First-principles data

When a rhenium atom occupying a molybdenum lattice site (next to 6 Te) in MoSTe (No. 164) (8.33% Re substitution) is calculated with LDA (remark: doubtful), the net spin moment of the cell is 0.002 μB and the largest spin moment on one atom is 0.001 μB.
We ran PBEsol on a tin atom occupying a niobium lattice site in ferroelectric NbLiO3 (1 out of 8) (remark: doubtful) and found that its net spin moment of the cell is 1 μB.
When a niobium atom occupying a titanium lattice site (11-fold site) in Ti3HfO8 (No. 8) (11.1% Nb substitution) is calculated with PBEsol (remark: doubtful: the moment doesn't fit the electron count, so bands are partly filled on this k-mesh), the net spin moment of the cell is 0.886 μB and the largest spin moment on one atom is 0.218 μB.
When an iron atom occupying a titanium lattice site in rutile TiO2 (No. 136) (1 out of 8) is calculated with LDA (remark: doubtful: the moment doesn't fit the electron count, so bands are partly filled on this k-mesh), the net spin moment of the cell is 2.5 μB and the largest spin moment on one atom is 1.801 μB.